Computed values

When pseudomorphic Cu/c-TaN(100) with a clean substrate surface is calculated with RPBE (remark: the same calculation in r2SCAN+rVV10 missed its lab check on wetting; includes a change of the substrate itself; a soft, vacancy-free slab, unlike the real crystal), the ΔE per atom for adding monolayer 3 from unstrained bulk metal is 0.20 eV.